First-principles data

## Cu3RuY4 in P4/mmm
HSE06 results
calculated energy band gap: 0.00 eV

## ZnPb2O2Cl2 in C2/m, 2D form, 1-layer
r2SCAN+rVV10 results
calculated energy band gap: 3.75 eV

## Co2Ir3Ru2(100) surface in C2/m, 4.3-Å-thick slab
r2SCAN results
calculated energy band gap: 0.00 eV

## NiCr4V5 in P4/mmm
HSEsol results
calculated energy band gap: 0.00 eV

## SrLa3Li2 in P4/mmm
mBEEF results
calculated energy band gap: 0.00 eV

## WMoZr3 in Cmcm
HSE06 results
calculated energy band gap: 0.00 eV

## Ti4CoRh in P4/mmm
r2SCAN results
calculated energy band gap: 0.00 eV

## Ag6Rh2ScMg7 in I4mm
OFR2 results
calculated energy band gap: 0.00 eV

## MnAg3F7 in Cm
r2SCAN results
calculated energy band gap: 1.25 eV

## TiErGe, (001)-oriented film, thickness of about 8 Å, with substitution of the outermost Er by Y
HISS results
calculated energy band gap: 0.00 eV

## AgCuSb in I4/mmm, (001) surface, 12.6 Å film
r2SCAN results
calculated energy band gap: 0.00 eV

## ordered Hg0.4Zn0.6S(100) surface in Imm2, 7.8-Å-thick slab
HSE06 results
calculated energy band gap: 2.53 eV